Calculated properties

With DFT (r2SCAN), we obtain for orthorhombic Al3Ga2P5 (Imm2, no. 44) (on the lattice of Ga2Al3As5) a calculated band gap of 2.07 eV.
With DFT (r2SCAN), we obtain for LiHf4InC2 (P-6m2) a formation energy per atom of -0.63 eV atom⁻¹.
Calculations on trigonal BiZnCsF6 (P312, no. 149) (-1.5% biaxial strain in the (10-10) plane, other dimensions held) with DFT (r2SCAN) yield a strain energy E_s of 1.710 meV per atom and a direction-averaged in-plane stress σ_ip (positive for tension) of -0.903 GPa.
Calculations on LaInC (P4/nmm) (on the lattice of LaInO) with DFT (r2SCAN) yield a direction-averaged ω_p of 4.867 eV, a Drude ħω_p (ab-plane component) of 5.823 eV, a c-axis Drude plasma frequency of 1.799 eV, a mean ρ_0 × λ over crystal directions of 11.71 10⁻¹⁶ Ω m², a (ρλ)_ab of 8.421 10⁻¹⁶ Ω m² and a ρλ figure of merit for c-axis transport of 53.81 10⁻¹⁶ Ω m².
With TASK, we obtain for tetragonal BeMgSi2As4 (I-4, no. 82) a direction-averaged hole mass m_h (harmonic mean) of 0.297 m_e.
Calculations on tetragonal Ba4Cl3FAt4 (I-42m, no. 121) with PET-MAD-S 1.6+D3(BJ) (machine-learned potential) yield a C44 of 10.31 GPa and a polycrystalline Poisson's ratio ν (Hill average) of 0.338.
Calculations on trigonal AlLi2O2F (P-3m1, no. 164) with PET-OMAD-S (machine-learned potential) (remark: without LO-TO splitting) yield a highest-frequency Γ mode without LO–TO splitting of 747 1/cm.
Calculations on tetragonal NbHfO4 (I-4m2, no. 119) with DFT (r2SCAN) yield a formation energy per atom of -3.16 eV atom⁻¹.
Calculations on orthorhombic Cs2GeP2 (Ibam, no. 72) with DFT (r2SCAN) yield a lattice parameter a of 7.538 Å, a unit-cell parameter b of 14.37 Å, a c-axis lattice parameter of 6.402 Å, a density of 3.835 g/cm^3 and a mean NN distance of 2.846 Å.
Calculations on BiAlO3 (P4mm) with mBEEF yield a cell volume per atom of 12.0 Å3/atom.
With DFT (PBEsol), we obtain for monoclinic Lu3AcO4Se2 (Cm, no. 8) a formation energy per atom of -3.03 eV atom⁻¹.
With DFT (r2SCAN), we obtain for Sc2InN3 (I4/mmm) (+1.5% biaxial strain in the (001) plane) a strain perpendicular to the (001) plane of -1.082 %.
Calculations on trigonal HgMg5O6 (P-3m1, no. 164) with DFT (PBEsol) yield a lowest Γ-point phonon frequency excluding acoustic modes (imaginary reported as negative) of 21.21 1/cm, a ⟨ε_∞⟩ of 4.334 and a direction-averaged n(0) of 2.082.
Calculations on rhombohedral COSe (R3m, no. 160) with rev-vdW-DF2 yield a lowest Γ-point phonon frequency excluding acoustic modes (imaginary reported as negative) of 85.35 1/cm.
Calculations on hexagonal BeNaAs (P63/mmc, no. 194) with HLE17 yield a calculated smallest direct gap of 2.377 eV.
With HISS, we obtain for monoclinic ZnIn2SiN4 (Pm, no. 6) a calculated smallest direct gap of 2.469 eV.